DFT results

Within B3LYP-D4/C-PCM with 12 explicit outer waters, [Fe(C2H6O7P2)(OH)(H2O)3](aq) (octahedral, sextet, ligand bound by 2 phosphoryl O, protonated at alcohol O and phosphoryl O ×2; ligand, in any protonation state: 1-hydroxyethane-1,1-diphosphonate) is found to have a mean length of the Fe–O bonds to the ligand's phosphoryl donors of 2.021 angstrom, a mean bond length ⟨Fe–OH⟩ of 1.890 angstrom, a mean Fe–O(water) bond distance of 2.114 angstrom, a no. of H-bonds donated to outer H₂O of 6 and a n_HB accepted from outer-shell waters of 7.